Calculated properties

Cu2CaGeSe4 (100) in I-42m, 9.1 Å film
functional: HSE12s
computed smallest valence-to-conduction band gap at the same k-point: 1.941 eV

Sc2AsO in R-3m
functional: HSE06 hybrid DFT
compression modulus: 122 GPa

AuCu3La2As4 in C222, point defect P_As (site 3 of 3), 1 in 12
functional: r2SCAN meta-GGA
density of electronic states g(E) within roughly 0.4 eV on either side of the Fermi level: 0.203 states/eV per atom

Al5GaSrBa4 in P-6m2, point defect V_Al (q = 0) (6-fold site), 33-atom cell, from the pure elements
functional: GGA-PBEsol
defect formation enthalpy ΔHf: 1.6 eV